Crystal & Case & Method & Remark & Result \\
\hline
A-lanthanum oxide & (N$_{\mathrm{O}}$ + V$_{\mathrm{O}}$) complex, charge 0, at a 4-fold site of O and a 6-fold site of O, Cs symmetry, local vibrational mode: the only one & r2SCAN & its lab check passed, but had no case like this; may lie within the host's longitudinal optical band & vibrational frequency in the harmonic approximation 561 cm^-1 \\
gas-phase reaction Zr(nPr)(OMe)3 → Zr(OMe)3 + nPr & - & a collision-limit estimate on PBE0-D3(BJ) & not checked against measurements & upper-bound log10 k(p→∞) at 400 °C, with k in s⁻¹ -0.7 \\
reaction Mo((CH3)3CN)(N(CH3)2)2* → Mo(N(CH3)2)2* + (CH3)3CN* on Mo/Si-terminated tetragonal MoSi2(110) & - & r2SCAN+rVV10//rev-vdW-DF2 & the same calculation in rev-vdW-DF2 missed its lab check & activation barrier relative to the adsorbed reactant 1.30 eV \\
cerium-doped R3m InGaZnO$_4$ with a dopant concentration of 1.4×10²¹ cm⁻³ (11.1% of the zinc sites) & Ga/Zn layer-ordered crystal, periodic neutral dopants, pristine r2SCAN cell, no SOC & TASK on r2SCAN geometries & the same calculation in HSE06 missed its lab check & theoretical bandgap shift of the undoped host with the same number of added electrons and a uniform compensating background -0.034 eV; optical gap widening in a charged cell of the undoped host with as many extra electrons and a uniform positive background 1.244 eV; electron effective mass from the plasma frequency (undoped host in jellium, same n) 0.473 m_0; unscreened plasma frequency of the undoped host with the same number of electrons in a jellium background 1.99 eV \\
Al_Zr defect near the interface between amorphous ZrO$_2$ and the amorphous Al$_2$O$_3$ beneath it & 0.7 Å into the amorphous ZrO2 from interface 1, at a site bonded to 7 O, Fermi level at the VBM of amorphous ZrO2, against fcc Al and hcp Zr & HISS & one site in one model; includes a wider rearrangement of the stack; a hybrid's energy for a metal is a doubtful reference; not checked against measurements & formation energy (q = +1) 1.28 eV; formation energy (q = -1) 5.17 eV \\
reactant complex for gas-phase abstraction from Hf(CH$_3$O)$_4$ by atomic oxygen to give Hf(CH$_3$O)$_3$(HCHO) and OH & triplet electronic state & ωB97X-D3(BJ) & - & entropy relative to the separated reactants at 298 K and 1 bar -99.4 J/(mol K); length of the additional Hf-O bond between the two reactants 2.30 Å; MBO of the extra Hf–O bond between the two reactants 0.34; d(O–O) of the additional bond between the reactants 2.10 Å; bond order from Mayer analysis of the extra O···O contact between the two reacting species 0.37; total Hirshfeld charge of the reactant 1 fragment 0.05 e \\
the transition state of the gas-phase silylation Hf(N(CH3)2)4 + SiH2Cl2 → Hf(N(CH3)2)3(SiHCl2) + HN(CH3)2 & singlet path, step 2 of 2 & ωB97X-D3(BJ) & - & Hf-N bond length (bond that breaks during the reaction) 2.48 Å; Mayer bond order of the reaction's scissile Hf–N bond 0.32; H-Si bond length (bond that breaks during the reaction) 2.50 Å; Mayer bond order of the reaction's scissile H–Si bond 0.11; d(Hf–Si) for the bond formed by the reaction 3.53 Å; Mayer bond order of the Hf–Si bond formed in the reaction 0.13 \\
COOH adsorbed on Ru(10$\bar{1}$5) precovered with 0.6 cymene per nm² & 1.69 nm² cell, cymene: p-cymene & optB88-vdW//rev-vdW-DF2 & the same calculation in rev-vdW-DF2 missed its lab check on clean surfaces; the search may have missed a lower arrangement of the layer & formation energy w.r.t. H$_2$O(g) + CH$_4$(g) + H$_2$(g) 0.65 eV \\